Simulation summary

r²SCAN+rVV10 shifted to the HSE06 gap gives TiP2Se6 (space group R3) a calculated excess of the optical onset over the energy gap of 0.06 eV, a direct optical absorption onset E_onset at 10 μm⁻¹ of 2.03 eV, a direct absorption coefficient at 589 nm of 11 per μm and an ideal solar cell efficiency for a 0.5 μm thick absorber with direct absorption only of 22.1 %.